When InSc<sub>3</sub>O<sub>6</sub> [Cm, no. 8] is calculated with DFT-PBE, the mean distance between the Sc site and its first-shell neighbors is 2.069 Å.